Crystal  Space group  Case  Functional  Remark  Result
monoclinic BaTa2Se5S  Cm  -  LDA  doubtful: it includes the strain energy of another functional's geometry  formation energy referenced to the C2/m phases of BaTa2S6 and BaTa2Se6 4.536 meV/atom
tetragonal Sr2Cu2CoO2S2  I4/mmm  Zn on the Cu site, 1 of 8 replaced  r2SCAN  doubtful: the cells may be in different spin or electronic states, so their differences needn't come from the stated change  mean density of states in a window of roughly ±0.4 eV centred on EF 0.093 states/eV per atom; spin polarization near the Fermi level -74.97 %; total spin moment ms of the cell 7.022 μ_B; maximum spin magnetic moment on a single atom 2.396 μ_B
trigonal GaB2P2Sb  P3m1  neutral native B interstitial, 24 atoms per supercell  PBEsol  doubtful  total spin moment ms of the cell 0.192 μ_B; maximum spin magnetic moment on a single atom 0.016 μ_B
rhombohedral ordered ScTe0.5Se0.5  R-3m  neutral native Te interstitial, 28 atoms per supercell  r2SCAN  -  greatest distance moved by any host atom 1.487 Å
AlSiO3  -  slab cut parallel to the (10-10) plane, ≈8-Å-thick layer, indices in the ordered crystal's lattice basis  PBEsol  -  CBM depth below vacuum 2.26 eV
monoclinic Nb10Mo(001) slab  C2/m  d_slab = 6.2 Å  r2SCAN  -  calculated bandgap energy 0.00 eV
rhombohedral Sc2Pd3Sn2(11-20) slab  R3m  d_slab = 6.8 Å  r2SCAN  -  work function φ 4.03 eV
trigonal ordered Mg0.25Cd0.75Se0.75Te0.25(11-20) slab  P3m1  d_slab = 4.4 Å  HISS  -  CBM depth below vacuum 3.23 eV
Nb3Cu2  I4/mmm  V substituting for Nb (next to 2 Cu and 12 Nb), 1 in 15  r2SCAN  -  cell parameter a 3.263 Å; lattice parameter c 14.50 Å; average distance from the dopant site to its 14 nearest neighbors 2.931 Å; volumetric strain based on volume per atom -1.323 %
AlB2-type CrB2  -  Ti on the Cr site, 1 of 8 replaced  r2SCAN+rVV10  -  mean density of states in a window of roughly ±0.4 eV centred on EF 0.336 states/eV per atom; spin polarization near the Fermi level 56.30 %; total spin moment ms of the cell 13.89 μ_B; maximum spin magnetic moment on a single atom 2.226 μ_B
B1 PbTe  -  vanadium on the Pb site, 1 of 16 replaced  r2SCAN  -  cell parameter a 6.502 Å; average distance from the dopant site to its 6 nearest neighbors 3.013 Å; volumetric strain based on volume per atom -1.553 %
triclinic Sr3Pt4Ga7  P-1  -  PBEsol  -  mean density of states in a window of roughly ±0.4 eV centred on EF 0.424 states/eV per atom
orthorhombic Mg2CdS2Se  Cmc21  -  MACE-MPA-0+D3(BJ) (machine-learned potential)  -  volume 24.5 A^3/atom
Sc6SeS5  C2/m  (010) surface, 5.5 Å film  r2SCAN+SOC  doubtful: it includes the strain energy of another functional's geometry  γ_surf 1.17 J m⁻²
monoclinic Zn2WO4(001) slab  C2/c  d_slab = 10.8 Å  PBEsol  doubtful: the cells may differ in a second way, such as a distortion that only some of them made, so their differences needn't come from the stated change  ionization potential (IP) 5.20 eV
InGaSSe  P3m1  sheet, 1 layer  PET-OMAD-S+D3(BJ) (machine-learned potential)  -  cleaving energy 0.49 J m⁻²
orthorhombic ordered Cd0.5Zn0.5O(100) slab  Pna21  d_slab = 5.9 Å  PBEsol  -  γ_surf 0.80 J m⁻²
HfZrSe2Te2  Pm  neutral Te vacancy (site 1 of 4), 24-atom cell, from the pure elements  rVV10  -  E_f 2.96 eV
Sr2AlNbO6  Fm-3m  Zr substituting for Sr, 1 in 8  PBE0  -  calculated maximum gap around the Fermi energy 2.956 eV; calculated occupied-unoccupied gap 2.303 eV
trigonal RbGaBiH  P3m1  -  r2SCAN  -  cell parameter a 4.515 Å; lattice parameter c 6.308 Å
hexagonal Ti  P6/mmm  substitutional La impurity (14-fold site), 2.78% La doping  r2SCAN  -  mean density of states in a window of roughly ±0.4 eV centred on EF 1.109 states/eV per atom
tetragonal LaCoGe3  I4mm  -  MACE-MPA-0 (machine-learned potential)  -  E_f -0.62 eV per atom
monoclinic ordered In0.5Ga0.25Al0.25P  Pm  neutral missing In atom (site 2 of 4), 32-atom cell, chemical potentials of the pure elements  AM05  doubtful: it includes the strain energy of another functional's geometry  E_f 4.03 eV
In3GaTe2Se2  Pm  neutral In vacancy (next to 1 Ga, 1 Se and 2 Te), 32-atom cell, from the pure elements  GAM  doubtful: it includes the strain energy of another functional's geometry  E_f 1.22 eV